Calculated properties

When Cu substituting for Mg (next to 2 As and 3 Br) in Mg4AsBr3Cl2 (P-62m) (6.25% Cu) is calculated with DFT (r2SCAN) (remark: doubtful: the cell's symmetry or starting geometry may have kept it from a lower structure), the average distance from the impurity site to the 5 nearest atoms is 2.821 Å and the per-atom volume change ΔV/V0 is 0.967 %.
We ran DFT (PBEsol) on Cl substituting for S in Ag2S (Cmcm) (under -2.4% of biaxial strain in the (001) plane, 1 in 8) and found that its average distance from the impurity site to the 5 nearest atoms is 2.813 Å and its per-atom volume change ΔV/V0 is 5.255 %.
We ran DFT (PBE) on Pb_Ag in silver chromium diselenide (#160) (+1% (0001) epitaxial strain, dopant fraction 1/7) and found that its average distance from the impurity site to the 5 nearest atoms is 2.986 Å and its per-atom volume change ΔV/V0 is 3.073 %.
We ran DFT (r2SCAN) on C_B in yttrium hexaboride (#221) (8.33% C substitution) and found that its average distance from the impurity site to the 5 nearest atoms is 1.658 Å and its per-atom volume change ΔV/V0 is -2.018 %.